Calculated properties

We ran SCAN on Y2CuAu (space group Fm-3m) and found that its volume is 22 Å³/atom. When the yttrium palladium phosphide YPdP (space group P6₃/mmc) is calculated with PET-OMat-S (machine-learned potential), the shear modulus (Hill average) is 46.05 GPa, the Young's modulus (Hill average) is 121.7 GPa, the elastic constant C11 is 203.4 GPa, the elastic constant C12 is 114.2 GPa, the elastic constant C13 is 70.53 GPa and the elastic constant C33 is 139.6 GPa. We ran AM05 on C3 Lu2 N6 (space group R32) (under biaxial strain of +0.75% in the (10-10) plane) and found that its energy relative to the unstrained cell is 0.709 meV/atom and its mean in-plane stress, positive in tension is 1.227 GPa. We ran PET-OMat-S (machine-learned potential) on InAl2NP2 (space group Imm2) and found that its bulk modulus is 91 GPa. When the hafnium platinum sulfide HfPt₂S₆ (space group C2/m) is calculated with r²SCAN+D3(BJ), the volume is 20 Å³/atom. When the strontium zirconium titanium oxide Sr₂ZrTiO₆ (space group C2/m) is calculated with r2SCAN (remark: doubtful), the hole mass (harmonic mean over directions) is 1.879 m_e. When the Ag-Cu-Al compound AgCuAl₂ (space group I4/mmm) is calculated with PBEsol, the resistivity times mean free path, ρλ (in the basal plane) is 7.824 10⁻¹⁶ Ω m² and the resistivity times mean free path, ρλ (along c) is 8.002 10⁻¹⁶ Ω m². We ran r²SCAN+D3(BJ) on L12 Au₃Cu (remark: doubtful) and found that its density of states within about 0.2 eV of the Fermi level is 0.318 states/eV per atom. When Ag3InCu2Sn2 (space group Amm2) (on the lattice of Ag3AuCu2Sn2) is calculated with HSE06, the theoretical band gap is 0.0 eV. We ran SOGGA on the Fe-Co-Ni compound Fe₆CoNi₃ (space group Amm2) and found that its magnetic moment is 1.7 μB/atom. When C1 Hf2 N2 Ti1 (space group I4mm) (lattice fixed to that of TiNb₂CN₂) is calculated with LDA (VWN), the theoretical band gap is 0.0 eV. When the Cr-Ni-Ag compound CrNi₂Ag (space group P4/mmm) (at 10 gigapascals) is calculated with r2SCAN, the lowest optical phonon at the zone centre (negative if imaginary) is 114.8 cm⁻¹.